Compound & Symmetry & Case & Functional & Remark & Quadrupole coupling eQVzz/h of ⁹³Nb [MHz] \\
\hline
monoclinic HfO2 & P21/c & Nb on Hf's site next to interstitial F, charge -2, spin 1, about C1 symmetry, nucleus: Nb with 7 O at 2.07 to 2.33 Å, part of the defect and with the most spin & PBEsol on HSE06 geometries & not checked against measurements & -54.7 \\